With r2SCAN, we obtain for α-PbO2-type zinc difluoride a D_calc of 5.05 g/cm3, a signed distance to the hull of all other phases (positive above) of -2556 meV per atom and a crystal binding energy relative to isolated atoms of 3.66 eV per atom. As measured, ZnF2 (P42/mnm) has a cohesive energy of 244.8 kcal/mol (298 K, atomization enthalpy). As measured, ZnF2 (tetragonal, P42/mnm) has a density of 4.9 g/cm³.
With r2SCAN, we obtain for AlCo2Fe2 in R-3m a D_calc of 7.43 g/cm3, a signed distance to the hull of all other phases (positive above) of 17 meV per atom, a crystal binding energy relative to isolated atoms of 4.78 eV per atom and a DOS at E_F of 0.36 per eV per atom.
With PBEsol, we obtain for Ni2ScGe3 in I4/mmm a D_calc of 6.89 g/cm3, a signed distance to the hull of all other phases (positive above) of 23 meV per atom and a DOS at E_F of 0.52 per eV per atom.
Calculations on Mn5GeSi2 in Amm2 with r2SCAN yield a D_calc of 6.41 g/cm3, a signed distance to the hull of all other phases (positive above) of 9 meV per atom, a crystal binding energy relative to isolated atoms of 3.98 eV per atom and a DOS at E_F of 0.33 per eV per atom.
With r2SCAN, we obtain for V8N in P42/mnm a D_calc of 6.28 g/cm3, a signed distance to the hull of all other phases (positive above) of -13 meV per atom, a crystal binding energy relative to isolated atoms of 5.07 eV per atom and a DOS at E_F of 0.95 per eV per atom.
Calculations on Ta3B2 in P4/mbm with r2SCAN yield a D_calc of 14.92 g/cm3, a signed distance to the hull of all other phases (positive above) of -32 meV per atom, a crystal binding energy relative to isolated atoms of 7.99 eV per atom and a DOS at E_F of 0.24 per eV per atom. In the lab, Ta3B2 (P4/mbm) shows a density of 14.92 g/cm³ (tetragonal, theoretical density).
With r2SCAN, we obtain for Co5LiS8 in F-43m (spin-unpolarized) a D_calc of 4.43 g/cm3, a crystal binding energy relative to isolated atoms of 4.04 eV per atom and a DOS at E_F of 0.672 per eV per atom.
Calculations on Cu2Sc4O in I4/mmm with r2SCAN yield a D_calc of 4.45 g/cm3, a signed distance to the hull of all other phases (positive above) of 140 meV per atom, a crystal binding energy relative to isolated atoms of 4.81 eV per atom and a DOS at E_F of 1.00 per eV per atom.
Calculations on Mn8Ba8O23 in Cm with r2SCAN+U yield a D_calc of 5.96 g/cm3 and a signed distance to the hull of all other phases (positive above) of 14 meV per atom.
With r2SCAN, we obtain for ZnZr in Pm-3m a D_calc of 7.08 g/cm3, a signed distance to the hull of all other phases (positive above) of -30 meV per atom, a crystal binding energy relative to isolated atoms of 3.89 eV per atom and a DOS at E_F of 0.16 per eV per atom.
Calculations on CrW7 in Im-3m with r2SCAN yield a D_calc of 17.99 g/cm3, a signed distance to the hull of all other phases (positive above) of 77 meV per atom, a crystal binding energy relative to isolated atoms of 7.33 eV per atom and a DOS at E_F of 0.36 per eV per atom.
Calculations on MoTi3B4 in Pm with r2SCAN yield a D_calc of 5.64 g/cm3, a signed distance to the hull of all other phases (positive above) of -2 meV per atom, a crystal binding energy relative to isolated atoms of 6.44 eV per atom and a DOS at E_F of 0.39 per eV per atom.
Calculations on beta-MnO2 in P42/mnm with PBEsol yield a D_calc of 5.34 g/cm3 and a signed distance to the hull of all other phases (positive above) of -82 meV per atom. As measured, it has a density of 4.9 g/cm³ (polianite).
With r2SCAN, we obtain for Ba4Nb4O11 in P4/mmm a D_calc of 6.61 g/cm3, a signed distance to the hull of all other phases (positive above) of 83 meV per atom, a crystal binding energy relative to isolated atoms of 6.36 eV per atom and a DOS at E_F of 0.22 per eV per atom.
With r2SCAN, we obtain for hexagonal NiMnGe in P63/mmc a D_calc of 7.88 g/cm3, a signed distance to the hull of all other phases (positive above) of 41 meV per atom, a crystal binding energy relative to isolated atoms of 4.21 eV per atom and a DOS at E_F of 0.31 per eV per atom.
With r2SCAN, we obtain for K2B2S7 in C2/c a D_calc of 2.13 g/cm3, a signed distance to the hull of all other phases (positive above) of -19 meV per atom and a crystal binding energy relative to isolated atoms of 3.93 eV per atom.
Calculations on HfSbTe in Immm with HSE06 yield a D_calc of 9.43 g/cm3 and a signed distance to the hull of all other phases (positive above) of -18 meV per atom.
Calculations on cubic double perovskite TaYbBa2O6 with r2SCAN yield a D_calc of 8.12 g/cm3, a signed distance to the hull of all other phases (positive above) of -91 meV per atom and a crystal binding energy relative to isolated atoms of 6.49 eV per atom.
With r2SCAN+rVV10, we obtain for Sb2O5 (antimony(V) oxide) in C2/c a D_calc of 6.73 g/cm3, a signed distance to the hull of all other phases (positive above) of -137 meV per atom and a crystal binding energy relative to isolated atoms of 4.33 eV per atom. When it is measured, the density is 6.7 g/cm³ and the cohesive energy is 4.2 eV per atom.
Calculations on LaAsP4 in P21/m with r2SCAN+rVV10 yield a D_calc of 4.12 g/cm3, a signed distance to the hull of all other phases (positive above) of 9 meV per atom and a crystal binding energy relative to isolated atoms of 4.25 eV per atom.
With r2SCAN+U, we obtain for Mn2K3F7 in I4/mmm a D_calc of 3.17 g/cm3 and a signed distance to the hull of all other phases (positive above) of 0 meV per atom.
With r2SCAN, we obtain for ordered NiSn0.5Ge0.5 in Pbcm a D_calc of 8.44 g/cm3, a signed distance to the hull of all other phases (positive above) of 16 meV per atom, a crystal binding energy relative to isolated atoms of 4.33 eV per atom and a DOS at E_F of 0.49 per eV per atom.
With r2SCAN, we obtain for ZnKAs in P63/mmc a D_calc of 3.79 g/cm3, a signed distance to the hull of all other phases (positive above) of -104 meV per atom and a crystal binding energy relative to isolated atoms of 2.33 eV per atom.
With r2SCAN, we obtain for Al4MgO7 in C2/c a D_calc of 3.00 g/cm3, a signed distance to the hull of all other phases (positive above) of 54 meV per atom and a crystal binding energy relative to isolated atoms of 6.22 eV per atom. As measured, Al4MgO7 (spinel, Fd-3m) has a density of 3.63 g/cm³ (synthetic, alumina-rich).
With rev-vdW-DF2, we obtain for SnPbTe2 in R-3m a D_calc of 7.20 g/cm3 and a signed distance to the hull of all other phases (positive above) of 5 meV per atom.
With r2SCAN, we obtain for Ti6SiN4 in P63/mmc a D_calc of 4.98 g/cm3, a signed distance to the hull of all other phases (positive above) of 104 meV per atom, a crystal binding energy relative to isolated atoms of 6.27 eV per atom and a DOS at E_F of 0.59 per eV per atom.
With r2SCAN, we obtain for ZrMoN2 in P63/mmc a D_calc of 8.20 g/cm3, a signed distance to the hull of all other phases (positive above) of 343 meV per atom, a crystal binding energy relative to isolated atoms of 6.16 eV per atom and a DOS at E_F of 0.26 per eV per atom.
With r2SCAN, we obtain for chalcopyrite copper gallium selenide in I-42d a D_calc of 5.54 g/cm3, a signed distance to the hull of all other phases (positive above) of -42 meV per atom and a crystal binding energy relative to isolated atoms of 3.52 eV per atom. In the lab, CuGaSe2 (I-42d) shows a density of 5.56 g/cm³ (chalcopyrite) and a cohesive energy of 3.456 eV per atom (heat of atomization).
Calculations on RbIrF6 (rubidium hexafluoroiridate(V)) in R-3m with r2SCAN yield a D_calc of 4.97 g/cm3, a signed distance to the hull of all other phases (positive above) of -61 meV per atom and a crystal binding energy relative to isolated atoms of 3.79 eV per atom.
With r2SCAN, we obtain for half-Heusler FeTiSb a D_calc of 6.93 g/cm3, a signed distance to the hull of all other phases (positive above) of 21 meV per atom, a crystal binding energy relative to isolated atoms of 4.31 eV per atom and a DOS at E_F of 0.40 per eV per atom.
With r2SCAN, we obtain for Si3P4 in I-42m a D_calc of 2.59 g/cm3, a signed distance to the hull of all other phases (positive above) of 21 meV per atom and a crystal binding energy relative to isolated atoms of 4.09 eV per atom.
Calculations on Sn2FeCuSr2O6 in Pnc2 with r2SCAN+U yield a D_calc of 5.72 g/cm3 and a signed distance to the hull of all other phases (positive above) of 154 meV per atom.